First-principles data

crystal & system & method & remark & reaction energy of the ligand's uptake [eV] \\
\hline
bare bixbyite In2O3(111) & reaction InCl3(CH3CN)* + CH3CN(g) → InCl3(CH3CN)2* at a top In atom (originally bonded to 5 O), 1.78 nm² cell & HSE06-D3(BJ)//r2SCAN+rVV10 & not checked against measurements; a state may be metastable & -0.93 \\
amorphous HfF4 & reaction HfCl* + F* + SiCl4(g) → HfCl2* + SiFCl3(g) at a top Hf atom (originally bonded to 6 F), surface area of 1.39 nm² per cell & RPBE//r2SCAN+rVV10 & not checked against measurements; one site of one small amorphous model & -0.05 \\
Cl-covered monoclinic HfO2(-111), 9.2 Cl atoms/nm² & reaction Hf* + Cl* + HI(g) → HfI* + HCl(g) at a top Hf atom (originally bonded to 4 O and 3 Cl), surface area of 1.31 nm² per cell & r2SCAN+rVV10 & not checked against measurements; includes the strain of a crowded layer; may include a rearrangement of the surface & 0.12 \\
amorphous AlF3 & reaction Al(HCOO)2* + F* + HCOOH(g) → Al(HCOO)3* + HF(g) at a top Al atom (originally bonded to 5 F), surface area of 1.39 nm² per cell & rev-vdW-DF2//r2SCAN+rVV10 & not checked against measurements; a state may be metastable; one site of one small amorphous model & -0.06 \\
fluorinated α-Al2O3(0001), with 15.3 F per nm² & reaction AlBr* + F* + SiBr4(g) → AlBr2* + SiFBr3(g) at a top Al atom (originally bonded to 3 O and 3 F), 1.37 nm² cell & r2SCAN+rVV10 & not checked against measurements; a state may be metastable & 1.26 \\
(100)-oriented HfF4 surface & reaction Hf(hfac)3* + F* + Hhfac(g) → Hf(hfac)4* + HF(g) at a top Hf atom (originally bonded to 6 F), surface area of 1.52 nm² per cell & ωB97M-V//r2SCAN+rVV10 & not checked against measurements; a state may be metastable; crowded by its periodic images & 1.81 \\
BaF2(111) & reaction Ba* + F* + Sn(acac)2(g) → Ba(acac)* + SnF(acac)(g) at a top Ba atom (originally bonded to 7 F), 1.48 nm² cell & r2SCAN+rVV10 & not checked against measurements & 0.03 \\
β-phase PbF2(111) & reaction Pb* + F* + Sn(acac)2(g) → Pb(acac)* + SnF(acac)(g) at a top Pb atom (originally bonded to 7 F), surface area of 1.35 nm² per cell & ωB97M-V//r2SCAN+rVV10 & not checked against measurements & -0.32 \\
(0001)-oriented LaF3 surface & reaction La(C2H5)* + F* + Zn(C2H5)2(g) → La(C2H5)2* + ZnF(C2H5)(g) at a top La atom (originally bonded to 9 F), surface area of 1.33 nm² per cell & rev-vdW-DF2//r2SCAN+rVV10 & not checked against measurements; a state may be metastable & 1.76 \\
fluorine-terminated rutile SnO2(110) at 9.3 F nm⁻² & reaction Sn(acac)2* + F* + Hacac(g) → Sn(acac)3* + HF(g) at a top Sn atom (originally bonded to 5 O and 1 F), surface area of 1.29 nm² per cell & rev-vdW-DF2//r2SCAN+rVV10 & not checked against measurements; a state may be metastable; crowded by its periodic images; sensitive to the slab's thickness & 0.50 \\
clean m-HfO2(-111) & reaction Hf(acac)2* + Hacac(g) → Hf(acac)3* + H* (on O) at a top Hf atom (originally bonded to 6 O), surface area of 1.31 nm² per cell & ωB97M-V//r2SCAN+rVV10 & not checked against measurements; a state may be metastable; crowded by its periodic images; the last uptake includes an O atom's return to its site & -0.27 \\
GaF3(01-12) with a single GaF3 unit added & reaction GaCl* + F* + SiCl4(g) → GaCl2* + SiFCl3(g) at the added Ga atom (originally bonded to 6 F), surface area of 2.01 nm² per cell & RPBE//r2SCAN+rVV10 & not checked against measurements & -0.53 \\